- radium niobium oxide (Ra2Nb2O7) (#36): r2SCAN+rVV10 net moment 0.0 μB/atom
- cobalt manganese oxide (Co4Mn9O26) (#15): r2SCAN+U+rVV10 net moment 0.7 μB/atom
- cesium copper aluminum selenide (CsCuAl2Se4) (#46): HSEsol net moment 0.0 μB/atom
- V2S (P4/nmm): r²SCAN (remark: the magnetic order is undecided) net moment 0.0 μB/atom